DFT results

[DFT-HSE06] K40Cu7AsO16Se8 [No. 42], carriers: electrons: smallest vertical energy difference, up to 5 eV, between the electron band and the next band near the conduction band edge in HSE06 = 0.11 eV
[DFT-HSE06] BaMgO2 [No. 152]: smallest vertical energy difference, up to 5 eV, between the electron band and the next band near the conduction band edge in HSE06 = 0.99 eV
[DFT-HSE06] SrC2 [P3121]: smallest vertical energy difference, up to 5 eV, between the electron band and the next band near the conduction band edge in HSE06 = 1.05 eV
[DFT-HSE06] B1 magnesium selenide, carriers: both: smallest vertical energy difference, up to 5 eV, between the electron band and the next band near the conduction band edge in HSE06 = 2.10 eV, minimum effective mass of holes over all directions at the HSE06 level = 0.90 m_0, HSE06 hole effective mass along the heaviest direction = 0.90 m_0, assured HSE06 hole DOS effective mass = 1.48 m_0, hole Fermi surface complexity factor (HSE06) = 2.1, assured N_v*K* for holes (HSE06) = 2.1
[DFT-HSE06] Lu4Sn3O12 [No. 2], carriers: electrons: smallest vertical energy difference, up to 5 eV, between the electron band and the next band near the conduction band edge in HSE06 = 2.20 eV
[DFT-HSE06] Ga2Al5IrO12 [No. 146]: smallest vertical energy difference, up to 5 eV, between the electron band and the next band near the conduction band edge in HSE06 = 0.79 eV
[DFT-HSE06] Sr2(AsO4)Cl [No. 57], carriers: electrons: smallest vertical energy difference, up to 5 eV, between the electron band and the next band near the conduction band edge in HSE06 = 1.08 eV